Simulation summary

| formula | space group | system | functional | calculated E<sub>g</sub> [eV] |
|---|---|---|---|---|
| Cd<sub>6</sub>TeS<sub>5</sub> | Cm, No. 8 | - | B1WC | 1.53 |
| cubic perovskite YbCsCl<sub>3</sub> | Pm-3m, No. 221 | - | DFT-HSE06 | 3.00 |
| Si<sub>2</sub>Ge<sub>3</sub>C | Imm2, No. 44 | - | PBEsol+SOC | 0.00 |
| TiHfZn4 | F-43m | on the lattice of TiNbZn4 | DFT-r2SCAN | 0.00 |